DFT results

We ran PBEsol on HSE06 geometries on a Si dangling bond (backed by two Si and one O) (charge 0; spin moment 1 μB; 0.8 Å into the Si from the interface; nearest its centre are Si at 0.0 Å, O at 1.6 Å and Si at 2.3 Å) in a stack of SiO2 on Si(001) under 1.5% biaxial tension (remark: atoms' shifts narrowly missed their lab check; one small model of the interface) and found that its defect-induced initial-state Si 2p core-level shift for one atom 0.0 Å from the defect center is 0.29 eV, its defect-induced initial-state O 1s core-level shift for one atom 1.6 Å from the defect center is 0.18 eV, its defect-induced ΔE$_{B}$(Si 2p) (initial state, one atom 2.3 Å from the defect center, lower of 2 distinct values there) is 0.00 eV, its defect-induced Si 2p BE shift without final-state effects (one atom 2.3 Å from the defect center, higher signed value of the 2 site types there) is 0.13 eV, its defect-induced initial-state O 1s core-level shift for one atom 3.1 Å from the defect center is 0.06 eV and its defect-induced initial-state Si 2p core-level shift for one atom 3.2 Å from the defect center is 0.05 eV.